PET-OMat-S (machine-learned potential) predicts that Ta3Nb2 (I4/mmm) has a lowest optical phonon at the zone centre (negative if imaginary) of 54.93 cm⁻¹. r2SCAN meta-GGA gives Ga2PSb (P-4m2) a lowest optical phonon at the zone centre (negative if imaginary) of 77.37 cm⁻¹, a mean lattice thermal conductivity at 300 K of 27.95 W/(m K), a lattice thermal conductivity across the c axis at 300 K of 29.57 W/(m K), a lattice thermal conductivity along the c axis at 300 K of 24.70 W/(m K) and a mean lattice thermal conductivity at 300 K with a single isotope of each element of 28.86 W/(m K).